{"formula": "amorphous SiO₂ surface bearing 4.1 OH groups per nm²", "case": "bis(cyclopentadienyl)dimethylhafnium adsorbed on a full inhibitor layer of bis(dimethylamino)dimethylsilane (bound by SiMe2(NMe2)2 + H* → SiC4H12N* + C2H7N; 2.1 per nm²), less one molecule per cell,, surface cell area 1.45 nm², p = 10 Pa", "xc": "transition-state theory on rev-vdW-DF2//r2SCAN+rVV10", "remark": "not checked against measurements; one patch of a glass that a learned potential made; the reference layer relaxed to a lower form; the slab has a lower form; with estimated vibrations", "log10 of the equilibrium fractional coverage by the intact molecule, ignoring reactions (250 °C)": -7.8}
{"formula": "bare Mo(110) surface", "case": "tricarbonyl(trimethylenemethane)ruthenium adsorbed on a full inhibitor layer of acetic acid (bound by AcOH → C2H3O* + O* + ½ H2; 3.9 per nm²), less one molecule per cell,, surface cell area 1.54 nm², p = 10 Pa", "xc": "transition-state theory on rev-vdW-DF2//r2SCAN+rVV10", "remark": "not checked against measurements; it binds more strongly between the inhibitors; rates may be too high at low temperature; with estimated vibrations", "log10 of the equilibrium fractional coverage by the intact molecule, ignoring reactions (250 °C)": -9.7}
{"formula": "amorphous HfO₂ surface bearing 6.7 OH groups per nm²", "case": "HfCl4 adsorbed, surface cell area 1.19 nm², p = 10 Pa", "xc": "transition-state theory on optB88-vdW//r2SCAN+rVV10", "remark": "not checked against measurements; one patch of a glass that a learned potential made", "log10 of the equilibrium fractional coverage by the intact molecule, ignoring reactions (250 °C)": 0.0}
{"formula": "amorphous Si3N4 with 4.3 NH2 and 4.3 NH per nm²", "case": "ethanethiol adsorbed, 1.16 nm² cell, gas at 10 Pa", "xc": "transition-state theory on r2SCAN+rVV10", "remark": "not checked against measurements; one patch of a glass that a learned potential made; the slab has a lower form", "log10 of the equilibrium fractional coverage by the intact molecule, ignoring reactions (250 °C)": -6.6}
{"formula": "amorphous Al2O3 with 7.2 OH per nm²", "case": "tetrakis(dimethylamido)hafnium adsorbed on a full inhibitor layer of (dimethylamino)trimethylsilane (bound by SiMe3(NMe2) + H* → SiC3H9* + C2H7N; 2.7 per nm²), less one molecule per cell,, 1.11 nm² cell, gas at 10 Pa", "xc": "transition-state theory on ωB97M-V//r2SCAN+rVV10", "remark": "not checked against measurements; one patch of a glass that a learned potential made; the slab has a lower form; with estimated vibrations", "log10 of the equilibrium fractional coverage by the intact molecule, ignoring reactions (250 °C)": -4.8}
{"formula": "bare Cu(111) surface", "case": "MoO2Cl2 adsorbed, surface cell area 0.88 nm², p = 10 Pa", "xc": "transition-state theory on r2SCAN+rVV10", "log10 of the equilibrium fractional coverage by the intact molecule, ignoring reactions (250 °C)": -0.1}
{"formula": "bare Ru(0001) surface", "case": "TiCl4 adsorbed on a full inhibitor layer of acetylacetone (enol) (bound by Hacac → C5H7O2* + ½ H2; 2.5 per nm²), surface cell area 1.57 nm², p = 10 Pa", "xc": "transition-state theory on optB88-vdW//r2SCAN+rVV10", "remark": "not checked against measurements; with estimated vibrations", "log10 of the equilibrium fractional coverage by the intact molecule, ignoring reactions (250 °C)": -4.8}
{"formula": "bare TiN(100)", "case": "(2,4-dimethylpentadienyl)(ethylcyclopentadienyl)ruthenium adsorbed on a full inhibitor layer of aniline (bound by aniline → C6H6N* + ½ H2; 4.5 per nm²), 1.78 nm² cell, gas at 10 Pa", "xc": "transition-state theory on optB88-vdW//r2SCAN+rVV10", "remark": "not checked against measurements; its electronic state is in doubt; with estimated vibrations", "log10 of the equilibrium fractional coverage by the intact molecule, ignoring reactions (250 °C)": -9.1}
{"formula": "bare W(110) surface", "case": "MoCl5 adsorbed on a full inhibitor layer of aniline (bound by aniline → C6H6N* + ½ H2; 2.0 per nm²), surface cell area 1.48 nm², p = 10 Pa", "xc": "transition-state theory on optB88-vdW//r2SCAN+rVV10", "remark": "not checked against measurements; with estimated vibrations", "log10 of the equilibrium fractional coverage by the intact molecule, ignoring reactions (400 °C)": 0.0}